Computed values

Within RPBE ΔSCF on r²SCAN+rVV10 geometries, a Ni atom (in C5H5Ni; bonded to 5 C, and to N of the surface) of reacted NiCp2 (split into C5H5Ni (on N) and C5H5 (on Ti)) on clean (100)-oriented TiN surface (at a coverage of 0.86/nm²) (remark: not checked against measurements; other products may be lower; less sure for a transition metal in a compound) is found to have a XPS chemical shift of Ni 2p3/2 vs. Ni bonded to 4 C in Ni(CO)4(g) (adsorbate-free surface work function added) of -6.30 eV. Within PBEsol ΔSCF on r²SCAN+rVV10 geometries, a surface Ni atom (bonded to 9 Ni, and to N of the adsorbate; 0.1 Å above the adsorbate-free surface's top heavy atom; one of 3 alike) beside the adsorbed product of the step Ti(NMe2)4 → Ti(NMe2)3* + NMe2* on adsorbate-free Ni(111) (at a coverage of 1.20/nm²) (remark: its lab check passed, but had no case like this; the product may have lower forms; about the mean of a spin-split line) is found to have a Ni 2p3/2 CLS relative to the substrate component of 0.05 eV. Within r²SCAN ΔSCF on r²SCAN+rVV10 geometries, a surface Ni atom (bonded to 6 Si, and to Nb of the adsorbate; 1.3 Å below the adsorbate-free surface's top heavy atom; one of 2 alike) beside reacted NbCl5 (split into Cl3Nb (on Ni and Si), Cl (on Si) and Cl (on Ni and Si)) on bare, unpassivated NiSi(010) (space group No. 62, Pnma setting, b shortest) (at a coverage of 0.89/nm²) (remark: its lab check passed, but had no case like this; the thin slab distorts; the surface is metastable, as it has a lower form; other products may be lower) is found to have a Ni 2p3/2 CLS relative to the substrate component of -0.60 eV, a Ni 2p3/2 XPS shift due to initial-state effects, measured from the substrate's own peak of -0.44 eV and a final-state contribution to the Ni 2p3/2 core-level shift relative to the substrate peak of -0.16 eV.